Computed values

| Compound | Symmetry | Functional | Mean E_vac for a set of vacancies [eV] |
|---|---|---|---|
| tetragonal BaAl3Si | I4mm | DFT-PBEsol | 0.98 |
| cubic MgPd6In | Fm-3m | DFT-r2SCAN | 1.28 |
| orthorhombic La3Cu3Zn | Cmcm | DFT-r2SCAN | 0.91 |
| orthorhombic La4Ir | Pbcm | DFT-PBEsol | 1.09 |
| Heusler Co2VGa | - | DFT-r2SCAN | 1.93 |
| orthorhombic Y6GaSi2 | Immm | DFT-r2SCAN | 1.58 |
| Sr7Au5 | C2/m | DFT-r2SCAN | 0.91 |
| orthorhombic Ag2CdIn | Pmm2 | DFT-r2SCAN | 0.29 |
| orthorhombic ErNiSi3 | Cmmm | DFT-r2SCAN | 2.10 |
| CrSi2-type NbGe2 | - | DFT-r2SCAN | 1.48 |
| LaNiAl6 | P4/mmm | DFT-r2SCAN | 1.20 |
| orthorhombic Mg2Si | Pnma | DFT-r2SCAN | 1.20 |
| naldrettite (Pd2Sb) | - | DFT (LDA) | 0.91 |
| tetragonal CaMnFeGe2 | P4/nmm | DFT-r2SCAN | 1.60 |
| Cr3Si-type Nb3Sb | - | DFT-PBEsol | 2.73 |
| tetragonal TbFeSi | P4/nmm | DFT-r2SCAN | 1.75 |